| Compound | Space group | System | Theory | Remark | Result |
|---|---|---|---|---|---|
| Ba2RuNbO6 | P4/mmm | - | GGA-PBE | - | density of states within about 0.4 eV of the Fermi level 0.300 states/eV per atom; spin polarisation near the Fermi level -24.98 %; largest spin moment on one atom 0.888 μB |
| TiNb2Mo5 | Cm | under -2.4% of biaxial strain in the (001) plane (on the ordered crystal's own axes) | r²SCAN | - | density of states within about 0.4 eV of the Fermi level 0.659 states/eV per atom |
| TaSi4C5 | R3m | N substituting for C (site 3 of 5), 1 in 20 | r²SCAN | doubtful: the average over energy may be far from the value at the Fermi level itself, and can even change the other way | density of states within about 0.4 eV of the Fermi level 0.205 states/eV per atom |
| ordered MoTaS3.5Se0.5 | P3m1 | - | rev-vdW-DF2 | doubtful | density of states within about 0.4 eV of the Fermi level 0.336 states/eV per atom |
| Si2CGe | P3m1 | - | GGA-PBE | - | density of states within about 0.4 eV of the Fermi level 0.143 states/eV per atom |
| TaIrSi | Pnma | - | optB88-vdW | - | density of states within about 0.4 eV of the Fermi level 0.311 states/eV per atom |
| rutile VO2 | P42/mnm | N substituting for O, 1 in 16 | GGA-PBE | - | density of states within about 0.4 eV of the Fermi level 0.497 states/eV per atom; spin polarisation near the Fermi level 82.90 %; net spin moment of the cell 6.996 μB; largest spin moment on one atom 0.988 μB |
| InGaSb2 | R3m | Te substituting for Sb (next to 4 In), 25% Te | GGA-PBE | doubtful | density of states within about 0.4 eV of the Fermi level 0.330 states/eV per atom |
| NbWS4 | R3m | - | GFN1-xTB (tight binding) | - | density of states within about 0.4 eV of the Fermi level 0.493 states/eV per atom |
| ordered Si2.5Ge0.5C2 | Cm | - | PBEsol+D3(BJ) | - | density of states within about 0.4 eV of the Fermi level 0.100 states/eV per atom |
| SrMg4Ti | P-6m2 | neutral point defect V_Sr, 36-atom cell | GGA-PBEsol | - | density of states within about 0.4 eV of the Fermi level 0.869 states/eV per atom; spin polarisation near the Fermi level -5.80 %; net spin moment of the cell 6.371 μB; largest spin moment on one atom 0.953 μB |
| TaNbCN | Pmm2 | neutral point defect O_i, 32-atom cell | GGA-PBE | - | density of states within about 0.4 eV of the Fermi level 0.449 states/eV per atom |
| Ta2MoCN2 | Amm2 | - | GGA-PBE | - | density of states within about 0.4 eV of the Fermi level 0.191 states/eV per atom |
| Ru2Ni | P-3m1 | - | RPBE | - | density of states within about 0.4 eV of the Fermi level 1.305 states/eV per atom |
| MoN | P63/mmc | - | GGA-PBEsol | - | density of states within about 0.4 eV of the Fermi level 0.415 states/eV per atom |
| TaSi3C4 | P3m1 | neutral C vacancy (site 2 of 4), 32-atom cell | GGA-PBE | - | density of states within about 0.4 eV of the Fermi level 0.303 states/eV per atom |
| α-NiS | - | point defect Au_Ni, 16.7% Au | revTPSS | - | density of states within about 0.4 eV of the Fermi level 0.692 states/eV per atom |
| Ag4AuCuSn6 | R-3 | - | optB88-vdW | - | density of states within about 0.4 eV of the Fermi level 0.379 states/eV per atom |
| ordered Hf0.5Ti0.5N | P4/mmm | neutral point defect V_Hf, 32-atom cell | GGA-PBEsol | - | density of states within about 0.4 eV of the Fermi level 0.370 states/eV per atom |
| Fe3Ni3Au2 | P2/m | - | LDA (VWN) | - | density of states within about 0.4 eV of the Fermi level 0.939 states/eV per atom; spin polarisation near the Fermi level -56.06 %; largest spin moment on one atom 2.692 μB |
| Zr2InC MAX phase | - | point defect Cl_C, 1 in 8 | LAK | - | density of states within about 0.4 eV of the Fermi level 0.338 states/eV per atom |
| Ta3TiSi8 | C222 | neutral point defect H_i, 24-atom cell | r²SCAN | - | density of states within about 0.4 eV of the Fermi level 0.273 states/eV per atom |
| L12 NbCo3 | Pm-3m | - | GGA-PBEsol | - | density of states within about 0.4 eV of the Fermi level 1.052 states/eV per atom |
| SnSi4CGe4 | Cm | neutral point defect V_Si (site 3 of 4), 30-atom cell | GFN1-xTB (tight binding) | - | density of states within about 0.4 eV of the Fermi level 0.240 states/eV per atom |